Within HISS, an O vacancy with added NH near the interface of amorphous HfO2 on amorphous Al2O3 (0.1 Å into the amorphous Al2O3 from interface 1) (remark: one site in one model; shallow levels aren't counted; the passivant doesn't stay bonded at the defect; includes a wider rearrangement of the stack; a more oxidized form may be more stable; its depth differs with its charge) is found to have a stable charge state at the a-HfO2 VBM of 6 e and a stable charge q with the Fermi energy at the amorphous HfO2 conduction-band edge of -2 e.